Calculated properties

crystal, symmetry, case, method, density of states within about 0.2 eV of the Fermi level [states/eV per atom]
Y2In, P63/mmc, "+2.4% uniaxial strain along [1-100], other dimensions held", vdW-DF3-opt2, 1.402